Simulation summary

crystal  system  theory  remark  result
aqueous cleavage of the Si-H bond of SiH-H on an edge of a ten-atom cage cut from silicon and capped with H, as on a (100) face (a cluster model of silicon) by water (helped by NH3)  3 further explicit waters, etchant at 1 mol/L, associative path  ωB97M-V/C-PCM//B3LYP-D4  this method missed its lab check  complexation free energy at 25 °C (reactant complex minus separated reactants) 36.6 kJ/mol; Gibbs free energy of the first transition state (Si-O bond formation and H transfer) relative to the separated reactants at 25 °C 83.1 kJ/mol; relative Gibbs energy of the intermediate adduct (25 °C, separated reactants taken as zero) 60.0 kJ/mol; ΔG_TS2 (Si-H breaking + H transfer, T = 25 °C, relative to the free reactants) 100.9 kJ/mol; free energy of the product complex with respect to the isolated reactants at 25 °C -19.0 kJ/mol
the aqueous cleavage of the Si-O bond of Si(OSiH3)3-OH (a cluster model of SiO2) by F⁻ with NH4⁺  3 further explicit waters, etchant at 1 mol/L, its parts already together, associative path  r2SCAN-D4/SMD//B3LYP-D4  this method missed its lab check  complexation free energy at 25 °C (reactant complex minus separated reactants) 11.0 kJ/mol; relative Gibbs energy of the intermediate adduct (25 °C, separated reactants taken as zero) 24.5 kJ/mol; ΔG(separated reactants → TS2) for Si–O bond cleavage with transfer of hydrogen at 25 °C 59.2 kJ/mol; free energy of the product complex with respect to the isolated reactants at 25 °C 44.4 kJ/mol
wet-etch hydrolysis of the Si-N bond in the nitride cluster model Si(OH)3-N(SiH3)2 of silicon nitride by water with acetic acid help  3 further explicit waters, etchant at 1 mol/L, associative path  ωB97M-V/C-PCM//B3LYP-D4  this method missed its lab check  complexation free energy at 25 °C (reactant complex minus separated reactants) 12.3 kJ/mol; ΔG_TS1 relative to the sum of the isolated reactants (Si–O bond making, T = 25 °C) 82.9 kJ/mol; relative Gibbs energy of the intermediate adduct (25 °C, separated reactants taken as zero) 56.5 kJ/mol; free energy of the product complex with respect to the isolated reactants at 25 °C -7.1 kJ/mol
B(OH)2-OSi(OH)3 + OH⁻ reaction in water (B–O cleavage, borosilicate glass cluster model)  2 further explicit waters, etchant at 1 mol/L, associative path  ωB97M-V/SMD//B3LYP-D4  this method missed its lab check  complexation free energy at 25 °C (reactant complex minus separated reactants) -37.5 kJ/mol; ΔG_TS1 relative to the sum of the isolated reactants (B–O bond making, T = 25 °C) 6.3 kJ/mol; ΔG(INT1, adduct) at 25 °C relative to separated reactants 5.0 kJ/mol; free energy of intermediate 2 (an adduct) with respect to the isolated reactants at 25 °C -41.1 kJ/mol; Gibbs free energy of TS3 (B-O bond cleavage) relative to the separated reactants at 25 °C 7.7 kJ/mol; free energy of the product complex with respect to the isolated reactants at 25 °C -32.3 kJ/mol
hydrolytic cleavage of the silicon–germanium bond of the SiGe model compound Si(GeH3)2(OH)-GeH3 facilitated by aqueous NH3  3 further explicit waters, etchant at 1 mol/L, direct path with no adduct  LC-ωPBE-D3(BJ)/SMD//B3LYP-D4  this method missed its lab check  complexation free energy at 25 °C (reactant complex minus separated reactants) 15.5 kJ/mol; free energy of TS1 with respect to the isolated reactants at 25 °C (Si–O bond forming, Si–Ge bond breaking, hydrogen transfer) 60.3 kJ/mol; Gibbs free energy change from the separated reactants to the bond-cleaved intermediate bearing a new group on the central atom at 25 °C 35.1 kJ/mol; relative free energy of the second transition structure (H transfer) at 25 °C, with the sum of the isolated reactants set to zero 41.0 kJ/mol; free energy of the product complex with respect to the isolated reactants at 25 °C -58.8 kJ/mol
the aqueous cleavage of the Si-O bond of Si(OSiH3)(OH)2-OH (a cluster model of SiO2) by HF with H3O⁺  3 further explicit waters, etchant at 1 mol/L, its parts already together, associative path  LC-ωPBE-D3(BJ)/SMD//B3LYP-D4  this method missed its lab check  complexation free energy at 25 °C (reactant complex minus separated reactants) 27.1 kJ/mol
Al(OH)2(H2O)–NH2 + H3O⁺(aq) (Al–N acid hydrolysis, AlN cluster model)  3 further explicit waters, etchant at 1 mol/L, hydrolysis  ωB97M-V/C-PCM//B3LYP-D4  this method missed its lab check; includes the metal's uptake of water; the metal may hold too few waters  complexation free energy at 25 °C (reactant complex minus separated reactants) -15.5 kJ/mol; ΔG(TS) relative to separated reactants (Al–N bond breaking, H transfer, 25 °C) 22.3 kJ/mol; free energy of the product complex with respect to the isolated reactants at 25 °C -43.7 kJ/mol
aqueous-phase Ga–N bond scission by HF + H3O⁺ in the GaN model cluster Ga(OH)2(H2O)-NHGa(OH)2(H2O)  3 further explicit waters, etchant at 1 mol/L, its parts already together, a path on which the metal first binds the new group  ωB97M-V/C-PCM//B3LYP-D4  this method missed its lab check; includes the metal's uptake of water; the metal may hold too few waters; forms with a further bridge, which can be much lower, were left out  complexation free energy at 25 °C (reactant complex minus separated reactants) -63.3 kJ/mol; ΔG_TS1 relative to the sum of the isolated reactants (Ga–F bond making, T = 25 °C) -17.8 kJ/mol; relative free energy of the pre-cleavage intermediate carrying a new non-aqua ligand on the metal (25 °C, sum of isolated reactants set to zero) -84.9 kJ/mol; free energy of the product complex with respect to the isolated reactants at 25 °C -99.4 kJ/mol
the aqueous cleavage of the Si-O bond of Si-OH at a corner of the cage Si4O6, whose other corners bear H (a cluster model of SiO2) by H3PO4  3 further explicit waters, etchant at 1 mol/L, associative path  LC-ωPBE-D3(BJ)/SMD//B3LYP-D4  this method missed its lab check  complexation free energy at 25 °C (reactant complex minus separated reactants) 8.2 kJ/mol; ΔG_TS1 relative to the sum of the isolated reactants (Si–O bond making, T = 25 °C) 40.1 kJ/mol
aqueous cleavage of the Si-H bond of SiH3-H by OH⁻ with N(CH3)4⁺  3 further explicit waters, etchant at 1 mol/L, its parts already together, associative path  r2SCAN-D4/SMD//B3LYP-D4  this method missed its lab check  complexation free energy at 25 °C (reactant complex minus separated reactants) 22.0 kJ/mol; ΔG_TS1 relative to the sum of the isolated reactants (Si–O bond making, T = 25 °C) 42.3 kJ/mol; ΔG(INT1, adduct) at 25 °C relative to separated reactants 33.3 kJ/mol; relative Gibbs energy ΔG of INT2 (bond cleaved, incoming group bound to the central atom, 25 °C, separated reactants as zero) 27.4 kJ/mol; free energy of the product complex with respect to the isolated reactants at 25 °C -66.7 kJ/mol
the aqueous cleavage of the Y-O bond of YCl2(H2O)-OY(OH)2(H2O) (a cluster model of Y2O3) by water  3 further explicit waters, in pure water, hydrolysis  r2SCAN-D4/SMD//B3LYP-D4  this method missed its lab check; includes the metal's uptake of water; the metal may hold too few waters; forms with a further bridge, which can be much lower, were left out  complexation free energy at 25 °C (reactant complex minus separated reactants) -105.1 kJ/mol
the aqueous cleavage of the Si-N bond of SiH(OH)2-NHSiH3 (a cluster model of silicon nitride) by water (helped by NH3)  3 further explicit waters, etchant at 1 mol/L, associative path  LC-ωPBE-D3(BJ)/SMD//B3LYP-D4  this method missed its lab check  complexation free energy at 25 °C (reactant complex minus separated reactants) 17.4 kJ/mol; Gibbs free energy of the first transition state (Si-O bond formation and H transfer) relative to the separated reactants at 25 °C 50.2 kJ/mol; ΔG(INT1, adduct) at 25 °C relative to separated reactants 42.6 kJ/mol; relative free energy of the second transition structure (H transfer) at 25 °C, with the sum of the isolated reactants set to zero 53.7 kJ/mol; free energy of intermediate 2 (an adduct) with respect to the isolated reactants at 25 °C 24.1 kJ/mol; free energy of the product complex with respect to the isolated reactants at 25 °C -13.7 kJ/mol
aqueous cleavage of the Si-N bond of the silicon-rich nitride cluster model Si(SiH3)3-NHSiH3 by H3PO4  3 further explicit waters, etchant at 1 mol/L, direct path with no adduct  ωB97M-V/C-PCM//B3LYP-D4  this method missed its lab check  complexation free energy at 25 °C (reactant complex minus separated reactants) 34.2 kJ/mol; free energy of the product complex with respect to the isolated reactants at 25 °C -20.9 kJ/mol
cleavage of the Si-H bond of SiH2(GeH3)-H (a cluster model of SiGe) by F⁻ with NH4⁺ in aqueous solution  3 further explicit waters, etchant at 1 mol/L, its parts already together, associative path  ωB97M-V/C-PCM//B3LYP-D4  this method missed its lab check  complexation free energy at 25 °C (reactant complex minus separated reactants) 47.0 kJ/mol; ΔG_TS1 relative to the sum of the isolated reactants (Si–F bond making, T = 25 °C) 66.8 kJ/mol; relative Gibbs energy of the intermediate adduct (25 °C, separated reactants taken as zero) 44.2 kJ/mol; ΔG_TS2 (Si-H breaking + H transfer, T = 25 °C, relative to the free reactants) 96.1 kJ/mol; free energy of the product complex with respect to the isolated reactants at 25 °C -28.0 kJ/mol
aqueous cleavage of the Si-O bond of Si(OH)3-OGe(OH)3 (a cluster model of SiGe's oxide) by HO2⁻ (keeping its O-O bond)  3 further explicit waters, etchant at 1 mol/L, associative path  r2SCAN-D4/SMD//B3LYP-D4  this method missed its lab check  complexation free energy at 25 °C (reactant complex minus separated reactants) -29.8 kJ/mol; ΔG_TS1 relative to the sum of the isolated reactants (Si–O bond making, T = 25 °C) 8.4 kJ/mol; relative Gibbs energy of the intermediate adduct (25 °C, separated reactants taken as zero) -6.0 kJ/mol; free energy of the second transition state (Si–O bond breaking) relative to the isolated reactants at 25 °C 25.2 kJ/mol; free energy of the product complex with respect to the isolated reactants at 25 °C -18.1 kJ/mol
F⁻-induced Si–Si bond scission in the silicon model cluster Si(SiH3)(OH)2–SiH3 in water  4 further explicit waters, etchant at 1 mol/L, associative path  DLPNO-CCSD(T)/CBS//B3LYP-D4 plus ωB97M-V/SMD solvation  this method missed its lab check  complexation free energy at 25 °C (reactant complex minus separated reactants) 12.5 kJ/mol; ΔG_TS1 relative to the sum of the isolated reactants (Si–F bond making, T = 25 °C) 45.5 kJ/mol; ΔG(INT1, adduct) at 25 °C relative to separated reactants 27.8 kJ/mol; Gibbs energy change from the separated reactants to transition state 2 (Si–Si bond scission) at 25 °C 45.4 kJ/mol; relative Gibbs energy ΔG of INT2 (bond cleaved, incoming group bound to the central atom, 25 °C, separated reactants as zero) 26.0 kJ/mol; free energy of the product complex with respect to the isolated reactants at 25 °C -83.6 kJ/mol
Si-H bond oxidation of an edge Si(OH)-H on an H-terminated ten-silicon cage cluster representing Si(100), by aqueous H2O2 with HCl  3 further explicit waters, etchant at 1 mol/L, its parts already together, multistep oxidation  ωB97M-V/SMD//B3LYP-D4  this method missed its lab check  complexation free energy at 25 °C (reactant complex minus separated reactants) 22.1 kJ/mol; Gibbs free energy of the first transition state (Si-O bond formation and H transfer) relative to the separated reactants at 25 °C 42.2 kJ/mol; ΔG(INT1, adduct) at 25 °C relative to separated reactants 33.4 kJ/mol; free energy of intermediate 2 (an adduct) with respect to the isolated reactants at 25 °C 42.3 kJ/mol; Gibbs energy of the third transition state relative to the separated reactants (H-O forms, Si-H breaks, O-O breaks and 2 H transfers, 25 °C) 110.9 kJ/mol; free energy of the product complex with respect to the isolated reactants at 25 °C -430.4 kJ/mol
hydrolytic cleavage of the silicon–oxygen bond of the SiO2 model compound Si(OSiH3)3-OH facilitated by aqueous H2SO4  3 further explicit waters, etchant at 1 mol/L, its parts already together, associative path  ωB97M-V/SMD//B3LYP-D4  this method missed its lab check  complexation free energy at 25 °C (reactant complex minus separated reactants) 22.3 kJ/mol; Gibbs free energy of the first transition state (Si-O bond formation and H transfer) relative to the separated reactants at 25 °C 71.6 kJ/mol; relative Gibbs energy of the intermediate adduct (25 °C, separated reactants taken as zero) 67.0 kJ/mol; ΔG(separated reactants → TS2) for Si–O bond cleavage with transfer of hydrogen at 25 °C 72.7 kJ/mol; free energy of the product complex with respect to the isolated reactants at 25 °C 22.3 kJ/mol
breaking of the Ti-O bond in a cluster model of TiO2, TiF3-OTi(OH)3, on reaction with H3PO4 in the aqueous phase  3 further explicit waters, etchant at 1 mol/L, a path on which the metal first binds the new group  LC-ωPBE-D3(BJ)/SMD//B3LYP-D4  this method missed its lab check; includes the metal's uptake of water; the metal may hold too few waters; forms with a further bridge, which can be much lower, were left out  complexation free energy at 25 °C (reactant complex minus separated reactants) -34.7 kJ/mol; ΔG_TS1 relative to the sum of the isolated reactants (Ti–O bond making, T = 25 °C) -10.2 kJ/mol; Gibbs energy change at 25 °C from the separated reactants to the first intermediate (bond uncleaved, metal bearing a new group other than water) -52.8 kJ/mol; relative free energy of the second transition structure (H transfer) at 25 °C, with the sum of the isolated reactants set to zero -23.3 kJ/mol; ΔG of the second intermediate vs. separated reactants (bond intact, new ligand other than H2O on the metal, 25 °C) -51.5 kJ/mol; Gibbs free energy of TS3 (Ti-O bond cleavage) relative to the separated reactants at 25 °C -3.9 kJ/mol
Si(OH)3-OH + OH⁻ in water (Si-O bond cleavage)  4 further explicit waters, etchant at 1 mol/L, associative path  ωB97M-V/C-PCM//B3LYP-D4  this method missed its lab check  complexation free energy at 25 °C (reactant complex minus separated reactants) -12.3 kJ/mol; ΔG_TS1 relative to the sum of the isolated reactants (Si–O bond making, T = 25 °C) 37.2 kJ/mol; relative Gibbs energy of the intermediate adduct (25 °C, separated reactants taken as zero) 9.6 kJ/mol; free energy of the second transition state (Si–O bond breaking) relative to the isolated reactants at 25 °C 36.0 kJ/mol; free energy of the product complex with respect to the isolated reactants at 25 °C -13.0 kJ/mol
rupture of the Si–N linkage of Si(OH)3–NHSiH3 (a molecular model of silicon nitride) on reaction with the F⁻ ion in water  6 further explicit waters, etchant at 1 mol/L, associative path  LC-ωPBE-D3(BJ)/SMD//B3LYP-D4  this method missed its lab check  complexation free energy at 25 °C (reactant complex minus separated reactants) 9.6 kJ/mol; ΔG_TS1 relative to the sum of the isolated reactants (Si–F bond making, T = 25 °C) 38.7 kJ/mol; ΔG(INT1, adduct) at 25 °C relative to separated reactants 26.9 kJ/mol; relative free energy of the second transition structure (H transfer) at 25 °C, with the sum of the isolated reactants set to zero 47.9 kJ/mol; free energy of intermediate 2 (an adduct) with respect to the isolated reactants at 25 °C 44.5 kJ/mol; G_rel of the 3rd intermediate (adduct, T = 25 °C, zero at isolated reactants) 29.5 kJ/mol
aqueous-phase oxidation of Si(OH)3-GeH3 at its Si-Ge bond by a peracetic acid/HF mixture (SiGe cluster model)  3 further explicit waters, etchant at 1 mol/L, its parts already together, multistep oxidation  r2SCAN-D4/SMD//B3LYP-D4  this method missed its lab check  complexation free energy at 25 °C (reactant complex minus separated reactants) 11.8 kJ/mol; Gibbs free energy of the first transition state (Si-O bond formation and H transfer) relative to the separated reactants at 25 °C 60.4 kJ/mol; relative Gibbs energy of the intermediate adduct (25 °C, separated reactants taken as zero) 47.6 kJ/mol; Gibbs free energy of TS2 (Ge–O bond formation, Si–Ge and O–O bond cleavage) relative to the separated reactants at 25 °C 44.6 kJ/mol; free energy of the product complex with respect to the isolated reactants at 25 °C -466.8 kJ/mol
Si–O cleavage reaction Si(OSiH3)(CH3)2–OSiH3 + HF2⁻ + NH4⁺ in water (cluster model of low-κ OSG)  3 further explicit waters, etchant at 1 mol/L, its parts already together, associative path  r2SCAN-D4/SMD//B3LYP-D4  this method missed its lab check  complexation free energy at 25 °C (reactant complex minus separated reactants) 25.9 kJ/mol; Gibbs free energy of the first transition state (Si-F bond formation and H transfer) relative to the separated reactants at 25 °C 72.5 kJ/mol; relative Gibbs energy of the intermediate adduct (25 °C, separated reactants taken as zero) 64.9 kJ/mol; ΔG(TS2, Si–O cleavage + 2 H transfers) vs. separated reactants at 25 °C 69.5 kJ/mol; free energy of the product complex with respect to the isolated reactants at 25 °C 29.0 kJ/mol
breaking of the Ga-O bond in a cluster model of Ga2O3, Ga(OH)2(H2O)-OGa(OH)2(H2O), on reaction with H2SO4 in the aqueous phase  3 further explicit waters, etchant at 1 mol/L, its parts already together, a path on which the metal first binds the new group  ωB97M-V/SMD//B3LYP-D4  this method missed its lab check; includes the metal's uptake of water; the metal may hold too few waters; forms with a further bridge, which can be much lower, were left out  complexation free energy at 25 °C (reactant complex minus separated reactants) -62.5 kJ/mol; ΔG_TS1 relative to the sum of the isolated reactants (Ga–O bond making, T = 25 °C) -48.6 kJ/mol; relative free energy of the pre-cleavage intermediate carrying a new non-aqua ligand on the metal (25 °C, sum of isolated reactants set to zero) -80.5 kJ/mol; ΔG(separated reactants → TS2) for Ga–O bond cleavage with transfer of hydrogen at 25 °C -24.5 kJ/mol; free energy of the product complex with respect to the isolated reactants at 25 °C -66.7 kJ/mol
the aqueous cleavage of the Si-Si bond of SiHF2-SiH3 (a cluster model of silicon) by HF2⁻ with NH4⁺  3 further explicit waters, etchant at 1 mol/L, its parts already together, associative path  PBE0-D3(BJ)/SMD//B3LYP-D4  this method missed its lab check  complexation free energy at 25 °C (reactant complex minus separated reactants) 26.9 kJ/mol; ΔG_TS1 relative to the sum of the isolated reactants (Si–F bond making, T = 25 °C) 30.5 kJ/mol; ΔG(INT1, adduct) at 25 °C relative to separated reactants -0.7 kJ/mol; ΔG_TS2 (Si-F bond forming + H transfer, T = 25 °C, relative to the free reactants) 40.4 kJ/mol; free energy of intermediate 2 (an adduct) with respect to the isolated reactants at 25 °C 34.9 kJ/mol; TS3 Gibbs energy relative to the reactant asymptote, Si-Si bond rupture, 25 °C 67.9 kJ/mol
In-P bond oxidation in an aqueous medium with H2O2 as the oxidizing agent (InP represented by an In(OH)2(H2O)-PH2 cluster)  4 further explicit waters, etchant at 1 mol/L, multistep oxidation  PBE0-D3(BJ)/SMD//B3LYP-D4  this method missed its lab check; includes the metal's uptake of water; the metal may hold too few waters  complexation free energy at 25 °C (reactant complex minus separated reactants) -18.4 kJ/mol; Gibbs energy of TS1 with respect to the separated reactants at 25 °C, step with P-O bond formation, O-O bond scission and 2 H transfers 78.5 kJ/mol; G_rel(INT1), separated-reactant reference, intact bond and no new group other than water on the metal after the oxidant splits, 25 °C -337.0 kJ/mol; relative Gibbs energy of TS2 (2 H transfers, 25 °C, separated reactants = 0) -301.9 kJ/mol; relative Gibbs free energy of intermediate 2 vs. separated reactants, target bond still intact, no new ligand other than water on the metal after oxidant cleavage, at 25 °C -305.8 kJ/mol; Gibbs free energy of TS3 (In-P bond cleavage) relative to the separated reactants at 25 °C -286.4 kJ/mol
Si-Si back-bond oxidation of edge Si(OH)F-Si on an H-saturated Si10 cluster mimicking a (100) silicon face, by H2O2 and HCl in water  3 further explicit waters, etchant at 1 mol/L, its parts already together, multistep oxidation  r2SCAN-D4/SMD//B3LYP-D4  this method missed its lab check  complexation free energy at 25 °C (reactant complex minus separated reactants) 11.0 kJ/mol; relative Gibbs energy of the intermediate adduct (25 °C, separated reactants taken as zero) 48.8 kJ/mol; G(TS2) − G(separated reactants) at 25 °C (TS2: Si–O formation, Si–Si and O–O cleavage, 2 H transfers) 38.5 kJ/mol; free energy of the product complex with respect to the isolated reactants at 25 °C -510.5 kJ/mol
aqueous-phase Si–O bond cleavage of Si(NH2)2(OH)–OSiH3 (silicon oxynitride cluster) by HF2⁻ in the presence of NH4⁺  3 further explicit waters, etchant at 1 mol/L, its parts already together, associative path  ωB97M-V/SMD//B3LYP-D4  this method missed its lab check  complexation free energy at 25 °C (reactant complex minus separated reactants) 11.1 kJ/mol; ΔG_TS1 relative to the sum of the isolated reactants (Si–F bond making, T = 25 °C) 33.7 kJ/mol; ΔG(INT1, adduct) at 25 °C relative to separated reactants -32.4 kJ/mol; relative free energy of the second transition structure (H transfer) at 25 °C, with the sum of the isolated reactants set to zero 9.8 kJ/mol; free energy of intermediate 2 (an adduct) with respect to the isolated reactants at 25 °C -29.8 kJ/mol; Gibbs free energy of TS3 (Si-F bond formation) relative to the separated reactants at 25 °C -13.0 kJ/mol
breaking of the Si-O bond in a cluster model of SiGe, SiH(GeH3)2-OH, on reaction with HF in the aqueous phase  3 further explicit waters, etchant at 1 mol/L, associative path  LC-ωPBE-D3(BJ)/SMD//B3LYP-D4  this method missed its lab check  complexation free energy at 25 °C (reactant complex minus separated reactants) 16.0 kJ/mol; ΔG‡(TS1) relative to separated reactants (Si–F formation + 2 H transfers, 25 °C) 55.0 kJ/mol; relative Gibbs energy of the intermediate adduct (25 °C, separated reactants taken as zero) 60.3 kJ/mol; ΔG(TS2, Si–O cleavage + 2 H transfers) vs. separated reactants at 25 °C 57.6 kJ/mol; free energy of the product complex with respect to the isolated reactants at 25 °C 14.1 kJ/mol
reaction SiF3-OHf(OH)3 + HF + H3O⁺ (aqueous Si–O cleavage, Hf silicate cluster model)  3 further explicit waters, etchant at 1 mol/L, its parts already together, associative path  r2SCAN-D4/SMD//B3LYP-D4  this method missed its lab check; includes the metal's uptake of water; the metal may hold too few waters; forms with a further bridge, which can be much lower, were left out  complexation free energy at 25 °C (reactant complex minus separated reactants) -71.3 kJ/mol; ΔG_TS1 relative to the sum of the isolated reactants (Si–F bond making, T = 25 °C) -48.7 kJ/mol; ΔG(INT1, adduct) at 25 °C relative to separated reactants -80.6 kJ/mol; relative Gibbs energy of TS2 (2 H transfers, 25 °C, separated reactants = 0) -52.8 kJ/mol; free energy of intermediate 2 (an adduct) with respect to the isolated reactants at 25 °C -58.5 kJ/mol; Gibbs free energy of TS3 (Si-O bond formation) relative to the separated reactants at 25 °C -46.6 kJ/mol
the aqueous cleavage of the Si-O bond of Si(OSiH3)(OH)F-OSiH3 (a cluster model of SiO2) by H2F3⁻  3 further explicit waters, etchant at 1 mol/L, associative path  PBE0-D3(BJ)/SMD//B3LYP-D4  this method missed its lab check  complexation free energy at 25 °C (reactant complex minus separated reactants) 15.8 kJ/mol; ΔG_TS1 relative to the sum of the isolated reactants (Si–F bond making, T = 25 °C) 40.2 kJ/mol; ΔG(INT1, adduct) at 25 °C relative to separated reactants 21.5 kJ/mol; free energy of intermediate 2 (an adduct) with respect to the isolated reactants at 25 °C 38.9 kJ/mol; Gibbs free energy of TS3 (Si-O bond cleavage) relative to the separated reactants at 25 °C 44.9 kJ/mol; free energy of the product complex with respect to the isolated reactants at 25 °C 4.3 kJ/mol
cleavage of the Si–N bond by aqueous H2F3⁻ in the Si(CH3)(OH)2-NHSiH3 cluster model of SiCN  3 further explicit waters, etchant at 1 mol/L, associative path  ωB97M-V/SMD//B3LYP-D4  this method missed its lab check  complexation free energy at 25 °C (reactant complex minus separated reactants) 13.9 kJ/mol; ΔG_TS1 relative to the sum of the isolated reactants (Si–F bond making, T = 25 °C) 51.9 kJ/mol; relative Gibbs energy of the intermediate adduct (25 °C, separated reactants taken as zero) 2.4 kJ/mol; free energy of the product complex with respect to the isolated reactants at 25 °C -31.6 kJ/mol